crystal & space group & system & theory & remark & result \\
\hline
HfCu$_{3}$S$_{4}$ & P-43m & - & r²SCAN+SOC & - & volume 21.1 Å³/atom \\
LaAsO4 & I41/amd & - & DFT-PBEsol & - & lowest optical phonon at the zone centre (negative if imaginary) 84.56 cm⁻¹ \\
VIr & Cmcm & - & r²SCAN+SOC & - & formation energy -0.59 eV/atom \\
CuGaS$_{2}$ & P6$_{3}$/mmc & - & DFT-PBEsol & - & formation energy -0.39 eV/atom \\
CsNaCaH$_{4}$ & I4mm & - & ωB97X & - & calculated smallest direct gap 8.843 eV \\
TaNbWMo & I4/mmm & ε$_{biax}$ = -1.5% in the (001) plane, all other strains zero & DFT-PBEsol & - & lowest optical phonon at the zone centre (negative if imaginary) 128.2 cm⁻¹ \\
InBi & P4/nmm & [100]–[001] shear strain: +2.25% & HSEsol & - & lowest optical phonon at the zone centre (negative if imaginary) 42.84 cm⁻¹ \\
rhombohedral InSe & - & uniaxial strain ε = -2% along [1-100] & r²SCAN+D3(BJ) & - & volume 29.3 Å³/atom \\
Ti2WCu & P4/mmm & - & EAM (force field) & doubtful: it relaxed to a cell whose proportions differ from the given one's by over 8% & shear modulus (Hill average) 65.68 GPa; Young's modulus (Hill average) 173.2 GPa; elastic constant C11 220.4 GPa; elastic constant C12 128.0 GPa; elastic constant C13 134.2 GPa; elastic constant C33 199.3 GPa \\
Cd3PbS3Te & P3m1 & - & DFT-PBEsol & - & hole mass (harmonic mean over directions) 0.322 m_e \\
PdRuF$_{6}$ & R-3 & (0001) in-plane biaxial strain of -0.5% & DFT-HSE06 & - & magnetic moment 0.50 μB/atom \\
PdAgO$_{2}$ & Pmmm & (001) in-plane biaxial strain of -2% & DFT-HSE06 & without LO-TO splitting & highest zone-center phonon 560 cm-1 \\
stannite Cu2CdGeSe4 & I-42m & +1.6% uniaxial strain along [100], other dimensions held & DFT-r2SCAN & - & energy relative to the unstrained cell 1.572 meV/atom; uniaxial stress, positive in tension 1.354 GPa \\
ScNi4Ag & F-43m & on the lattice of NdNi4Ag & PET-OMat-S (machine-learned potential) & - & lowest optical phonon at the zone centre (negative if imaginary) 99.83 cm⁻¹ \\
ordered ZnSn$_{0.5}$Si$_{0.5}$Sb$_{1.5}$P$_{0.5}$ & P1 & - & PET-MAD-S 1.6 (machine-learned potential) & - & formation energy -0.10 eV/atom \\
Ag3As11 & Cm & -1% biaxial strain in the (001) plane & MACE-MPA-0 (machine-learned potential) & - & energy relative to the unstrained cell 0.868 meV/atom \\